Formula & Symmetry & System & Method & Remark & Result & measured \\
\hline
V₂ZnO₆ & C2 & Cr-for-Zn substitution, 1 in 4 & DFT-PBEsol & doubtful: this method may have relaxed the cell to another structure than the given one & lattice parameter along the a axis 9.842 angstrom; b-axis length 3.592 angstrom; unit-cell edge length c 6.718 angstrom; average of the 4 shortest interatomic distances from the doping site 1.922 angstrom; ΔV_atom/V_atom -1.433 % & - \\
Heusler GaMnCo₂ & - & Bi-for-Mn substitution, 1 in 8 & DFT-r2SCAN & - & lattice parameter along the a axis 5.755 angstrom; average of the 8 shortest interatomic distances from the doping site 2.541 angstrom; ΔV_atom/V_atom 4.122 % & - \\
Ga₅Mg₂ & I4/mmm & In-for-Mg substitution, 1 in 12 & DFT-r2SCAN & - & lattice parameter along the a axis 8.601 angstrom; unit-cell edge length c 7.083 angstrom; average of the 10 shortest interatomic distances from the doping site 2.954 angstrom; ΔV_atom/V_atom 0.950 % & - \\
K₂CsAsO₄ & I4̄2m & - & DFT-HSE06 & - & lattice parameter along the a axis 6.394 angstrom; unit-cell edge length c 8.033 angstrom; density 3.540 g/cm³; mean nearest-neighbor separation 2.128 angstrom; shortest interatomic distance d_min 1.697 angstrom & - \\
Cu₄KS₃ & P4/mmm & Y-for-K substitution, 1 in 4 & DFT-r2SCAN & - & lattice parameter along the a axis 3.814 angstrom; unit-cell edge length c 9.271 angstrom; average of the 20 shortest interatomic distances from the doping site 3.560 angstrom; ΔV_atom/V_atom -2.735 % & - \\
FeCdC₂O₆ & R3̄ & - & DFT-r2SCAN & - & lattice parameter along the a axis 4.824 angstrom; unit-cell edge length c 15.70 angstrom & - \\
Ir₂TaScCa & - & thin (100)-oriented layer, about 9 Å thick & DFT-PBEsol & - & lattice parameter along the a axis 4.336 angstrom; b-axis length 10.90 angstrom; mean nearest-neighbor separation 2.614 angstrom; geometric thickness (center to center of the outermost atoms) 6.867 angstrom & - \\
CrInO₂ & R3̄m & Co-for-Cr substitution, 1 in 7 & DFT-r2SCAN & doubtful: the run may have ended in a false, metastable or unconverged electronic or spin state & lattice parameter along the a axis 3.004 angstrom; unit-cell edge length c 19.45 angstrom; average of the 6 shortest interatomic distances from the doping site 2.033 angstrom; ΔV_atom/V_atom 0.042 % & - \\
Nb₃HfO₆ & R3̄ & Lu-for-Hf substitution, 1 in 4 & DFT-r2SCAN & - & lattice parameter along the a axis 8.203 angstrom; unit-cell edge length c 14.46 angstrom; average of the 6 shortest interatomic distances from the doping site 2.185 angstrom; ΔV_atom/V_atom 0.622 % & - \\
ZnCuPdCa & R3m & La-for-Ca substitution, 1 in 8 & DFT-r2SCAN & - & lattice parameter along the a axis 4.298 angstrom; unit-cell edge length c 14.64 angstrom; average of the 14 shortest interatomic distances from the doping site 3.278 angstrom; ΔV_atom/V_atom 0.204 % & - \\
CuYS₂ & Pnma & Se-for-S substitution (4-fold site), 1 in 16 & DFT-r2SCAN & - & lattice parameter along the a axis 13.51 angstrom; b-axis length 3.951 angstrom; unit-cell edge length c 6.254 angstrom; mean dopant–nearest-neighbour distance 2.418 angstrom; ΔV_atom/V_atom 0.789 % & - \\
AgScBa₂O₄ & P4/mmm & Cd-for-Sc substitution, 1 in 4 & DFT-r2SCAN & - & lattice parameter along the a axis 4.128 angstrom; unit-cell edge length c 8.548 angstrom; average of the 6 shortest interatomic distances from the doping site 2.212 angstrom; ΔV_atom/V_atom 1.588 % & - \\
RhLaLiSi₂ & F222 & - & DFT-r2SCAN & - & lattice parameter along the a axis 6.008 angstrom; b-axis length 6.004 angstrom; unit-cell edge length c 9.900 angstrom; density 5.671 g/cm³; mean nearest-neighbor separation 2.609 angstrom; average distance between Li and its 4 nearest neighbours 2.468 angstrom & - \\
Co₃Ta & P6₃/mmc & Ni-for-Co substitution, 1 in 18 & DFT-r2SCAN & - & lattice parameter along the a axis 5.118 angstrom; unit-cell edge length c 4.119 angstrom; average of the 12 shortest interatomic distances from the doping site 2.545 angstrom; ΔV_atom/V_atom 0.113 % & - \\
Ge₅Si & P2₁ & - & DFT-r2SCAN & - & lattice parameter along the a axis 3.962 angstrom; b-axis length 6.553 angstrom; unit-cell edge length c 10.48 angstrom & - \\
Sc3Rh & Pnma & - & DFT-r2SCAN & - & lattice parameter along the a axis 6.639 angstrom; b-axis length 8.469 angstrom; unit-cell edge length c 6.069 angstrom; density 4.629 g/cm³; mean nearest-neighbor separation 2.611 angstrom; shortest interatomic distance d_min 2.578 angstrom & - \\
TiHf₇C₈ & R3̄m & - & DFT-r2SCAN & - & lattice parameter along the a axis 3.259 angstrom; unit-cell edge length c 63.70 angstrom & - \\
Nb₇TaN₄ & P3m1 & - & DFT-r2SCAN & - & lattice parameter along the a axis 3.122 angstrom; unit-cell edge length c 19.40 angstrom & - \\
NiPdGe & P4/nmm & Ag-for-Ge substitution, 1 in 8 & DFT-r2SCAN & - & lattice parameter along the a axis 3.597 angstrom; unit-cell edge length c 6.340 angstrom; average of the 9 shortest interatomic distances from the doping site 2.643 angstrom; ΔV_atom/V_atom 1.326 % & - \\
Al₃CoNb₂ & - & thin (101̄0)-oriented layer, about 13 Å thick (on the ordered crystal's own axes) & DFT-PBEsol & - & lattice parameter along the a axis 5.114 angstrom; b-axis length 7.687 angstrom; mean nearest-neighbor separation 2.546 angstrom; geometric thickness (center to center of the outermost atoms) 11.95 angstrom & - \\
RhCuLaGe₂ & I4̄m2 & - & DFT-r2SCAN & - & lattice parameter along the a axis 4.259 angstrom; unit-cell edge length c 10.22 angstrom; density 8.074 g/cm³; mean nearest-neighbor separation 2.632 angstrom; shortest interatomic distance d_min 2.470 angstrom & - \\
SnFeAg₂Se₄ & Pmn2₁ & Pb-for-Sn substitution, 1 in 4 & DFT-r2SCAN & - & lattice parameter along the a axis 8.266 angstrom; b-axis length 7.388 angstrom; unit-cell edge length c 6.967 angstrom; average of the 4 shortest interatomic distances from the doping site 2.824 angstrom; ΔV_atom/V_atom 1.075 % & - \\
Li2CeN2 & P-3m1 & - & DFT-r2SCAN & - & lattice parameter along the a axis 3.570 angstrom; unit-cell edge length c 5.432 angstrom; density 5.041 g/cm³; mean nearest-neighbor separation 2.116 angstrom; shortest interatomic distance d_min 2.044 angstrom & a = 3.557, c = 5.496 Å \\
AlGa₂PAs₂ & Cm & Sb-for-As substitution, 1 in 10 & DFT-r2SCAN & - & lattice parameter along the a axis 6.892 angstrom; b-axis length 11.95 angstrom; unit-cell edge length c 3.981 angstrom; average of the 4 shortest interatomic distances from the doping site 2.594 angstrom; ΔV_atom/V_atom 1.678 % & - \\